Calculations on W3Zn2O8 [P6_3mc] (temperature: 300) with Boltzmann equation in r2SCAN+U yield a κ_l,avg at T = 300 K from r²SCAN+U of 11.8 W/(m·K), a lattice thermal conductivity along the least conductive direction at 300 K (BTE, r2SCAN+U) of 6.88 W/(m·K), a κ_L,max/κ_L,min at 300 K from the r²SCAN+U phonon BTE of 2.07, a mean relative phonon linewidth at 300 K (BTE, r2SCAN+U) of 1.09 % and a coherence fraction κ_C/κ_L at 300 K (r2SCAN+U, BTE) of 2.02 %.
Calculations on delafossite RhCuO2 (temperature: 300) with Boltzmann equation in r2SCAN+U yield a κ_l,avg at T = 300 K from r²SCAN+U of 73.1 W/(m·K), a lattice thermal conductivity along the least conductive direction at 300 K (BTE, r2SCAN+U) of 68.36 W/(m·K), a κ_L,max/κ_L,min at 300 K from the r²SCAN+U phonon BTE of 1.10, a mean relative phonon linewidth at 300 K (BTE, r2SCAN+U) of 0.66 % and a coherence fraction κ_C/κ_L at 300 K (r2SCAN+U, BTE) of 0.09 %.
With Boltzmann equation in r2SCAN+U, we obtain for PtNiO3 [R-3] (temperature: 300) (remark: without scattering by spins) a κ_l,avg at T = 300 K from r²SCAN+U of 26.3 W/(m·K), a lattice thermal conductivity along the least conductive direction at 300 K (BTE, r2SCAN+U) of 18.86 W/(m·K) and a κ_L,max/κ_L,min at 300 K from the r²SCAN+U phonon BTE of 1.59.
With Boltzmann equation in r2SCAN+U, we obtain for ZnNi3O4 [Pm-3m] (temperature: 300) (remark: without scattering by spins) a κ_l,avg at T = 300 K from r²SCAN+U of 28.8 W/(m·K), a lattice thermal conductivity along the least conductive direction at 300 K (BTE, r2SCAN+U) of 28.77 W/(m·K) and a κ_L,max/κ_L,min at 300 K from the r²SCAN+U phonon BTE of 1.00.
Calculations on NiO2 [Fd-3m] (temperature: 300) with Boltzmann equation in r2SCAN+U yield a κ_l,avg at T = 300 K from r²SCAN+U of 96.0 W/(m·K), a lattice thermal conductivity along the least conductive direction at 300 K (BTE, r2SCAN+U) of 96.00 W/(m·K), a κ_L,max/κ_L,min at 300 K from the r²SCAN+U phonon BTE of 1.00, a mean relative phonon linewidth at 300 K (BTE, r2SCAN+U) of 0.16 % and a coherence fraction κ_C/κ_L at 300 K (r2SCAN+U, BTE) of 0.61 %.
With Boltzmann equation in r2SCAN+U, we obtain for V2SiO4 [Fd-3m] (temperature: 300) (remark: without scattering by spins) a κ_l,avg at T = 300 K from r²SCAN+U of 35.9 W/(m·K), a lattice thermal conductivity along the least conductive direction at 300 K (BTE, r2SCAN+U) of 35.87 W/(m·K) and a κ_L,max/κ_L,min at 300 K from the r²SCAN+U phonon BTE of 1.00.
With Boltzmann equation in r2SCAN+U, we obtain for CoCrB2O6 [R-3] (temperature: 300) (remark: without scattering by spins) a κ_l,avg at T = 300 K from r²SCAN+U of 46.9 W/(m·K), a lattice thermal conductivity along the least conductive direction at 300 K (BTE, r2SCAN+U) of 42.80 W/(m·K) and a κ_L,max/κ_L,min at 300 K from the r²SCAN+U phonon BTE of 1.14.
Calculations on Mo2O3(PO4)2 [Pc] (temperature: 300) with Boltzmann equation in r2SCAN+U yield a κ_l,avg at T = 300 K from r²SCAN+U of 2.83 W/(m·K), a lattice thermal conductivity along the least conductive direction at 300 K (BTE, r2SCAN+U) of 2.21 W/(m·K), a κ_L,max/κ_L,min at 300 K from the r²SCAN+U phonon BTE of 1.77, a mean relative phonon linewidth at 300 K (BTE, r2SCAN+U) of 1.84 % and a coherence fraction κ_C/κ_L at 300 K (r2SCAN+U, BTE) of 11.62 %.
With Boltzmann equation in r2SCAN+U, we obtain for Cs3NiO4 [P-1] (temperature: 300) (remark: without scattering by spins) a κ_l,avg at T = 300 K from r²SCAN+U of 1.85 W/(m·K), a lattice thermal conductivity along the least conductive direction at 300 K (BTE, r2SCAN+U) of 0.68 W/(m·K) and a κ_L,max/κ_L,min at 300 K from the r²SCAN+U phonon BTE of 6.15.
With Boltzmann equation in r2SCAN+U, we obtain for Pb2MoO4 [P21/c] (temperature: 300) (remark: without scattering by spins) a κ_l,avg at T = 300 K from r²SCAN+U of 2.46 W/(m·K), a lattice thermal conductivity along the least conductive direction at 300 K (BTE, r2SCAN+U) of 2.03 W/(m·K) and a κ_L,max/κ_L,min at 300 K from the r²SCAN+U phonon BTE of 1.62.
With Boltzmann equation in r2SCAN+U, we obtain for CoBe3CuO5 [R3m] (temperature: 300) a κ_l,avg at T = 300 K from r²SCAN+U of 115.5 W/(m·K), a lattice thermal conductivity along the least conductive direction at 300 K (BTE, r2SCAN+U) of 41.56 W/(m·K), a κ_L,max/κ_L,min at 300 K from the r²SCAN+U phonon BTE of 3.67, a mean relative phonon linewidth at 300 K (BTE, r2SCAN+U) of 0.43 % and a coherence fraction κ_C/κ_L at 300 K (r2SCAN+U, BTE) of 0.10 %.
With Boltzmann equation in r2SCAN+U, we obtain for InMoB2O6 [R-3] (temperature: 300) (remark: without scattering by spins) a κ_l,avg at T = 300 K from r²SCAN+U of 20.6 W/(m·K), a lattice thermal conductivity along the least conductive direction at 300 K (BTE, r2SCAN+U) of 18.23 W/(m·K) and a κ_L,max/κ_L,min at 300 K from the r²SCAN+U phonon BTE of 1.19.
Calculations on AuCo2CuO4 [P-6m2] (temperature: 300) with Boltzmann equation in r2SCAN+U yield a κ_l,avg at T = 300 K from r²SCAN+U of 65.5 W/(m·K), a lattice thermal conductivity along the least conductive direction at 300 K (BTE, r2SCAN+U) of 34.84 W/(m·K), a κ_L,max/κ_L,min at 300 K from the r²SCAN+U phonon BTE of 2.32, a mean relative phonon linewidth at 300 K (BTE, r2SCAN+U) of 1.12 % and a coherence fraction κ_C/κ_L at 300 K (r2SCAN+U, BTE) of 0.12 %.
With Boltzmann equation in r2SCAN+U, we obtain for NiMg4O5 [P6_3/mmc] (temperature: 300) (remark: without scattering by spins) a κ_l,avg at T = 300 K from r²SCAN+U of 19.0 W/(m·K), a lattice thermal conductivity along the least conductive direction at 300 K (BTE, r2SCAN+U) of 12.60 W/(m·K) and a κ_L,max/κ_L,min at 300 K from the r²SCAN+U phonon BTE of 1.76.
With Boltzmann equation in r2SCAN+U, we obtain for Cu3K5O4 [P2_1] (temperature: 300) a κ_l,avg at T = 300 K from r²SCAN+U of 0.84 W/(m·K), a lattice thermal conductivity along the least conductive direction at 300 K (BTE, r2SCAN+U) of 0.76 W/(m·K), a κ_L,max/κ_L,min at 300 K from the r²SCAN+U phonon BTE of 1.26, a mean relative phonon linewidth at 300 K (BTE, r2SCAN+U) of 5.46 % and a coherence fraction κ_C/κ_L at 300 K (r2SCAN+U, BTE) of 38.64 %.
With Boltzmann equation in r2SCAN+U, we obtain for MnNiF6 [R-3] (temperature: 300) (remark: without scattering by spins) a κ_l,avg at T = 300 K from r²SCAN+U of 9.70 W/(m·K), a lattice thermal conductivity along the least conductive direction at 300 K (BTE, r2SCAN+U) of 8.48 W/(m·K) and a κ_L,max/κ_L,min at 300 K from the r²SCAN+U phonon BTE of 1.42.